{"formula": "trigonal Ba3InSb2O9", "sg": "P-3m1, No. 164", "case": "neutral Va_Ba (site 1 of 2), 45-atom supercell, referenced to the pure elements", "xc": "MACE-MPA-0 (machine-learned potential)", "formation energy E_f [eV]": 4.83}
{"formula": "tetragonal Mg2CdZnS4", "sg": "I-42m, No. 121", "case": "Hg_Cd, substitution level 1/5", "xc": "r²SCAN+D3(BJ)-ATM", "substitutional energy [eV]": 1.17}